First-principles data

Within harmonic transition-state theory on r2SCAN+rVV10//rev-vdW-DF2, removal of the CH3C(CH2)CC(CH2)CH3 ligand from adsorbed Ru(CH3C(CH2)CC(CH2)CH3) on Ru(10-11) to form Ru* + CH3C(CH2)CC(CH2)CH3* (remark: the same calculation in rev-vdW-DF2 missed its lab check on barriers; only an estimate, as no saddle converged) is found to have a log10 of the forward rate constant in s⁻¹ at 200 °C of 6.0, a log10 of the forward rate constant in s⁻¹ at 300 °C of 7.3, a log10 of the forward rate constant in s⁻¹ at 400 °C of 8.2 and a log10 of the backward rate constant in site⁻¹ s⁻¹ at 300 °C and unit coverages of 4.7.

Ordered Si-for-N substitution (1 per 8 N sites) in GaN (P63mc) (wurtzite structure, neutral Ga8N7Si cell of symmetry P3m1, in tension along [0001], other stresses relaxed) was studied in DFT (r2SCAN) (remark: not checked against measurements; earlier instabilities weren't tested), where its ideal strength in tension (first peak of the true stress vs. strain curve) equals 21.7 GPa, its engineering strain corresponding to the ideal tensile strength equals 9.6 % and its relative change in theoretical tensile strength σth vs. the pure host equals -37.3 %.

Within r2SCAN+rVV10, a 6-atom Mn cluster on bare monoclinic HfO2(-111) (lowest flat-lying form) (remark: the flat form isn't level) is found to have a r_min(Mn-Mn) within the cluster of 2.42 angstrom, a d_min(O_surf) of 1.97 angstrom, an overall charge state of the cluster from Bader charge analysis of 1.29 e, a μ_spin(cluster), Hirshfeld of 3.2 Bohr magnetons and an adhesion energy relative to the free cluster frozen in its supported geometry (positive = bound) of 7.69 eV.

Within HSE06-D3(BJ)//r2SCAN+rVV10, the reaction O-H* + HfCl4 → O-HfCl3* + HCl at a full inhibitor layer of butanoic acid (bound by nPrCOOH + OH* → C4H7O2* + H2O; 3.4 per nm²), less one molecule per cell, on amorphous SiO2 film surface with an areal OH density of 4.1/nm² (1.45 nm² cell) (remark: not checked against measurements; one patch of a glass that a learned potential made; the slab has a lower form) is found to have a reaction energy with the products still adsorbed, referenced to the separated reactants of -1.22 eV.

The reaction [C7H5O2]* + Ru(EtCp)2 → EtCp* + [C7H5O2]Ru(EtCp) (Ru(EtCp)2 = bis(ethylcyclopentadienyl)ruthenium) at a full inhibitor layer of benzoic acid (bound by PhCOOH + NH2* → C7H5O2* + NH3; 4.3 per nm²), less one molecule per cell, on amorphous Si3N4, surface groups: 4.3 NH2/nm² + 4.3 NH/nm² (1.16 nm² cell) was studied in r2SCAN+rVV10 (remark: not checked against measurements; from a constrained structure, not a true saddle; its edge-sharing tetrahedra may be unusually reactive; one patch of a glass that a learned potential made; the slab has a lower form), where its transition-state energy relative to the separated reactants equals 6.25 eV and its transition-state energy relative to the adsorbed state equals 7.09 eV.

Within r2SCAN+rVV10//rev-vdW-DF2, breakdown of Ti(NH3)Cl already adsorbed on N/Ti-terminated TiN(100) into TiCl* and NH3* (remark: the same calculation in rev-vdW-DF2 missed its lab check) is found to have an Ea from the adsorbed reactant of 0.44 eV.

A Ga atom (bonded to 4 O; 2.89 Å from the defect) at an O vacancy (charge +2; the missing O was bonded to 2 In, 1 Ga and 1 Zn; nearest metals In at 2.3 Å, In at 2.3 Å, Zn at 2.5 Å, Ga at 2.9 Å and Ga at 3.2 Å) in InGaZnO4 (amorphous) was studied in DFT (r2SCAN) (remark: not checked against measurements; a learned potential made the glass; without the cell's charged background, about 0.2 eV higher per unit of positive charge; with the core hole its sign may differ), where its initial-state contribution to the Ga 1s binding energy shift from the average over Ga atoms in the defect-free film equals 0.35 eV and its initial-state Ga 1s core-level binding energy shift relative to the same atom in the defect-free structure equals 0.45 eV.

ClF3 adsorbed on hydroxylated anatase TiO2(001), with 4.7 terminal OH per nm² (coverage 0.78 per nm², intact) was studied in ωB97M-V//r2SCAN+rVV10 (remark: not checked against measurements; partly dissociated, with a bond stretched by over 18%; the real surface's reconstruction is left out), where its adsorption energy E_ads (negative = exothermic) equals -0.81 eV.

Within ωB97M-V//ωB97X-D3(BJ), the gas-phase dissociative electron attachment e⁻ + SnF4(PMe3) → SnF3(PMe3)⁻ (as loosely held pieces) + F (remark: not checked against measurements) is found to have a 0 K thermochemical threshold energy of 1.34 eV.

Randomly placed P atoms on Si sites in MoSi2 (I4/mmm) (5.8 per 100 lattice sites, or 9% of the Si sites) was studied in DFT (PBEsol), where its typical spacing from one phosphorus atom to the closest other phosphorus atom equals 3.04 angstrom, its typical nearest-neighbor distance from P to Mo equals 2.55 angstrom, its typical nearest-neighbor distance from P to Si equals 2.60 angstrom, its typical spacing from one molybdenum atom to the closest other molybdenum atom equals 3.17 angstrom, its typical nearest-neighbor distance from Mo to Si equals 2.59 angstrom and its typical spacing from one silicon atom to the closest other silicon atom equals 2.58 angstrom.

Be-doped m-ZrO2 (P21/c), 3.12 cat% Be, with 1.56% compensating O vacancies (clamped to the polar phase's (111) plane at 0% biaxial strain, in its own lowest orientation, one quasi-random Zr31BeO63 cell) was studied in r2SCAN+rVV10 (remark: the monoclinic phase is strongly distorted), where its mean Bader charge on Be atoms equals 1.76 e, its mean Bader charge on Zr atoms equals 2.69 e and its mean Bader charge on O atoms equals -1.35 e.

Within r2SCAN+rVV10, W(CO)6 adsorbed on H-terminated Si(111), with one H on each top Si atom (coverage 0.87 per nm², intact) (remark: not checked against measurements) is found to have an adsorption energy E_ads (negative = exothermic) of -0.29 eV.

A substitutional Ru dopant (RuGe) in diamond-cubic Ge (Fd-3m) (net spin 0 μB at charge 0 and 1 μB at charge -1) was studied in HISS (remark: the carrier changes its orbital on the way; from an extrapolated curve; such barriers missed their lab check, and real ones can be far lower), where its classical electron capture barrier at charge 0 from the configuration coordinate diagram equals 0.01 eV and its classical hole-capture energy barrier from the crossing of the configuration-coordinate curves, initial charge -1 equals 0.74 eV.

Within DFT (r2SCAN), the fcc Ir(111) / 1 atomic plane of rock-salt TiN(001) / fcc Ir(111) junction (listed from the bottom up, matched at 16:11:16 surface cells, strained by up to 2.4%, each crystal's close-packed rows turned from the last one's by 4° then 4°, the two leads aligned) (remark: this method missed its lab check; an idealized interface) is found to have a work of adhesion between the TiN and the upper Ir of 2.27 J/m².

4H-SiC (P63mc) doped with germanium to 3.0×10²¹ cm⁻³ (6.25% of the carbon sites) (periodic array of neutral dopants, site beside 4 Si (hexagonal), at the undoped r2SCAN lattice, site symmetry 3m, no spin-orbit coupling) was studied in TASK on r2SCAN geometries (remark: not checked against measurements; another form is close in energy, and other methods may prefer it; the valence band edge is ill-defined), where its calculated mean energy of the lowest impurity band in the gap (above the valence band edge) equals 0.21 eV, its calculated bottom of the lowest impurity band in the gap (above the valence band edge) equals -0.22 eV, its calculated top of the lowest impurity band in the gap (above the valence band edge) equals 1.60 eV, its filling of the lowest impurity band in the gap equals 100 %, its share on Ge of the lowest impurity band in the gap equals 30 % and its share on Ge's neighbors of the lowest impurity band in the gap equals 21 %.

Within DFT (r2SCAN), an In atom (bonded to 5 O; to 6 O without the defect; 2.59 Å from the defect) at interstitial H (charge +1; as a hydroxyl; nearest metals In at 2.6 Å, In at 2.6 Å, In at 3.0 Å, In at 3.1 Å and In at 3.2 Å) in amorphous InGaZnO_x (In/Ga/Zn molar ratio 10/1/1) (remark: such values missed their lab check, which had only other elements; a learned potential made the glass; includes a lasting rearrangement of the glass) is found to have a ¹¹⁵In quadrupolar coupling constant C_Q of -259 MHz and an asymmetry parameter η of the electric field gradient tensor of 0.30.

Within LAK on r2SCAN geometries, a Zn atom (bonded to 6 O at 2.00 to 2.48 Å) in amorphous In-Ga-Zn oxide (In:Ga:Zn = 1:3:6) (defect-free, quenched sample 4) (remark: such values missed their lab check; a learned potential made the glass) is found to have a C_Q (e²qQ/h) of ⁶⁷Zn of -17.3 MHz.

Within DD-RSH-CAM, interstitial Cl in zinc-blende GaSb (F-43m) is found to have a shortest Cl–Ga bond length, q = +1 of 2.29 angstrom.

Within DFT (r2SCAN), wz-GaN with a cation-site Gd concentration of 33.3% ((0001) film at 0% biaxial strain, one quasi-random Ga32Gd16N48 cell, single domain) (remark: not checked against measurements) is found to have an elastic modulus C11 of 224 GPa, an elastic modulus C12 of 119 GPa, an elastic modulus C13 of 113 GPa, an elastic modulus C33 of 222 GPa and an elastic modulus C44 of 57 GPa.

gaseous SnF4(C2H4) (name: (ethylene)tetrafluorotin) was studied in ωB97M-V//ωB97X-D3(BJ), where its C 2p character of the added electron's orbital in the geometry-optimised anion equals 77 %, its F 2p character of the added electron's orbital in the geometry-optimised anion equals 7 %, its Sn 5s character of the added electron's orbital in the geometry-optimised anion equals 7 % and its root-mean-square (RMS) radius of the orbital occupied by the extra electron in the geometry-optimized anion equals 1.8 angstrom.

A Cl atom (bonded to Mo, and to Zr of the surface; accepting an H bond from O) of intact adsorbed MoO2Cl2 on hydroxylated m-ZrO2(-111) at a bridging OH coverage of 4.5 nm⁻² (coverage 0.75 per nm²) was studied in r2SCAN ΔSCF on r2SCAN+rVV10 geometries (remark: its lab check passed, but had no case like this; a bond of the surface opens), where its Cl 2p3/2 core-electron binding energy (CEBE) from the adsorbate-free substrate's vacuum level on a scale anchored to one measured line equals 203.04 eV.

Within RPBE on rescaled r2SCAN geometries, a substrate-free layer, 0.85 nm thick, parallel to the (001) plane of orthorhombic Si2Ti (Fddd) (with a the shortest axis and c the longest, 4 atomic layers, 300 K, current along [100]) (remark: not checked against measurements) is found to have a ballistic conductance per unit width of 7.37 G₀/nm, a ballistic Landauer conductance per cross-sectional area G/A of 0.663 ×10¹⁵ S/m², a ballistic conductance per unit area normalised by its bulk value of 1.00 and a conductivity ratio σ/σ_bulk assuming equal, constant relaxation times of 0.600.

The reaction MoO2Cl2 → MoOCl2* + O* on bare Co(0001) (0.84 nm² cell, gas at 10 Pa) was studied in transition-state theory on optB88-vdW//r2SCAN+rVV10 (remark: r2SCAN+rVV10 missed its lab check on sticking probabilities; the product can fall back, so it assumes a further step that takes 1 s; the product is barely a minimum; with estimated vibrations), where its log10 of the net turnover frequency in s⁻¹ at 150 °C, neglecting competing reactions equals -7.2, its log10 of the net turnover frequency in s⁻¹ at 250 °C, neglecting competing reactions equals -5.8, its log10 of the net turnover frequency in s⁻¹ at 350 °C, neglecting competing reactions equals -4.8 and its log10 of the net turnover frequency in s⁻¹ at 450 °C, neglecting competing reactions equals -4.2.

Within PBEsol + Boltzmann transport with a constant mean free path, orthorhombic B6Ca3Rh8 (Fmmm) (r2SCAN structure, axes a < b < c) (remark: the same calculation in r2SCAN missed its lab check) is found to have an apparent charge-carrier density from the modulus of the mean Hall constant at 295 K of 1.82 ×10²² cm⁻³ and a Hall mobility per nm of mean free path at 295 K of 1.65 cm² V⁻¹ s⁻¹.